* Mn5NiRh4 (P4/mmm, tetragonal): DFT (r2SCAN) reflectivity at 450 nm 43 %, reflectivity at 550 nm 53 %, reflectivity at 633 nm 60 %, reflectivity at 650 nm 61 %
* BaSrCaFeO6 (F-43m, cubic): r²SCAN+U reflectivity at 450 nm 36 %, reflectivity at 550 nm 24 %, reflectivity at 633 nm 18 %, reflectivity at 650 nm 17 %
* Hf2IrGa (P2_1/m, monoclinic): DFT (r2SCAN) reflectivity at 450 nm 46 %, reflectivity at 550 nm 51 %, reflectivity at 633 nm 50 %, reflectivity at 650 nm 50 %
* Ti2Ta2Ir (I4/mmm, tetragonal): DFT (r2SCAN) reflectivity at 450 nm 50 %, reflectivity at 550 nm 56 %, reflectivity at 633 nm 62 %, reflectivity at 650 nm 64 %
* V5W3 (Cmmm, orthorhombic): DFT (r2SCAN) reflectivity at 450 nm 53 %, reflectivity at 550 nm 56 %, reflectivity at 633 nm 57 %, reflectivity at 650 nm 58 %
* Y2PdGa2 (P4/mbm, tetragonal): DFT (r2SCAN) reflectivity at 450 nm 36 %, reflectivity at 550 nm 56 %, reflectivity at 633 nm 54 %, reflectivity at 650 nm 54 %
* Ni2MnIn (I4/mmm, tetragonal): DFT (r2SCAN) reflectivity at 450 nm 37 %, reflectivity at 550 nm 50 %, reflectivity at 633 nm 50 %, reflectivity at 650 nm 50 %
* LuIrSn (P-62m, hexagonal): DFT (r2SCAN) reflectivity at 450 nm 49 %, reflectivity at 550 nm 40 %, reflectivity at 633 nm 35 %, reflectivity at 650 nm 36 %